{"formula": "m-LaVO4(010) with a cubic NaF(100) overlayer, coincidence cell 2", "xc": "r2SCAN+rVV10", "interfacial work of separation [J m-2]": 0.399, "smallest cross-interface atomic separation [angstrom]": 2.27, "interfacial dipole [eV]": -0.992}
{"formula": "Fm-3m LiBr(100) on F-43m SiGe(110)", "xc": "r2SCAN+rVV10", "interfacial work of separation [J m-2]": 0.348, "smallest cross-interface atomic separation [angstrom]": 2.47, "interfacial dipole [eV]": -1.08}
{"formula": "orthorhombic LaGaO3(100) with a cubic Fe(110) overlayer", "xc": "r2SCAN+rVV10", "remark": "this method failed a lab check: work of separation", "interfacial work of separation [J m-2]": 2.07}
{"formula": "Im-3m V(100) on R-3m CuRhO2(01-12)", "xc": "r2SCAN+rVV10", "remark": "this method failed a lab check: work of separation", "interfacial work of separation [J m-2]": 4.35}
{"formula": "P42/nmc HfO2(001) on F-43m AlAs(100)", "xc": "r2SCAN+rVV10", "interfacial work of separation [J m-2]": 1.48, "smallest cross-interface atomic separation [angstrom]": 1.79, "interfacial dipole [eV]": -1.57}
{"formula": "tetragonal CuInSe2(110) with a cubic NaF(100) overlayer", "xc": "r2SCAN+rVV10", "interfacial work of separation [J m-2]": 0.235, "smallest cross-interface atomic separation [angstrom]": 2.22, "interfacial dipole [eV]": -1.50}
{"formula": "P4/mmm MnPt(101) on Fm-3m MgO(100), fit 2", "xc": "r2SCAN+rVV10", "remark": "this method failed a lab check: work of separation", "interfacial work of separation [J m-2]": 1.06}
{"formula": "cubic NaBr(110) with a cubic AcH2(110) overlayer", "xc": "r2SCAN+rVV10", "remark": "this method failed a lab check: work of separation", "interfacial work of separation [J m-2]": 0.826}
{"formula": "tetragonal LaOF(101) with a rhombohedral Al2O3(0001) overlayer", "xc": "r2SCAN+rVV10", "interfacial work of separation [J m-2]": 1.60, "smallest cross-interface atomic separation [angstrom]": 1.79, "interfacial dipole [eV]": 0.634}
{"formula": "P63/mmc NbSe2(0001) on Fm-3m La(111)", "xc": "r2SCAN+rVV10", "interfacial work of separation [J m-2]": 2.63, "smallest cross-interface atomic separation [angstrom]": 3.01, "work function difference (NbSe2 minus La) [eV]": 2.50}
{"formula": "rhombohedral Cs2O(0001) with a cubic RbI(100) overlayer", "xc": "r2SCAN+rVV10", "interfacial work of separation [J m-2]": 0.167, "smallest cross-interface atomic separation [angstrom]": 4.09, "interfacial dipole [eV]": 0.153}
{"formula": "cubic Rb2PbCl6(111) with a cubic BaF2(111) overlayer", "xc": "r2SCAN+rVV10", "interfacial work of separation [J m-2]": 0.333, "smallest cross-interface atomic separation [angstrom]": 2.67, "interfacial dipole [eV]": 0.120}
{"formula": "hexagonal LiO(10-10) with an orthorhombic Sb2Se3(100) overlayer", "xc": "r2SCAN+rVV10", "interfacial work of separation [J m-2]": 0.184, "smallest cross-interface atomic separation [angstrom]": 2.47, "interfacial dipole [eV]": 0.679}
{"formula": "mullite-type Bi2Al4O9(001) with a cubic ZnSe(100) overlayer, coincidence cell 3", "xc": "r2SCAN+rVV10", "interfacial work of separation [J m-2]": 0.724, "smallest cross-interface atomic separation [angstrom]": 1.97, "interfacial dipole [eV]": 1.75}
{"formula": "hexagonal Cr2AlC(0001) with a cubic LaS(100) overlayer, coincidence cell 3", "xc": "r2SCAN+rVV10", "interfacial work of separation [J m-2]": 2.18, "smallest cross-interface atomic separation [angstrom]": 2.40, "work function difference (LaS minus Cr2AlC) [eV]": -2.75}
{"formula": "SnSe(100) (Pnma) with a trigonal Mg3Sb2(01-11) overlayer, coincidence cell 2", "xc": "r2SCAN+rVV10", "interfacial work of separation [J m-2]": 0.221, "smallest cross-interface atomic separation [angstrom]": 3.17, "interfacial dipole [eV]": -0.147}